DFT results

Calculations on a V_Au^{0} center in tetragonal Au1 Sr2 (I4/mcm, #140) (in the gold-rich limit, using a cell of 24 atoms) with HSE06 (remark: doubtful: it includes the strain energy of another functional's geometry) yield a ΔE_f of 1.64 eV. Calculations on an In_Al center in hexagonal Al1 Ga1 La1 (P6_3/mmc, #194) (on 1 of 8 sublattice sites) with HSE06 yield an energy of substitution of 0.08 eV.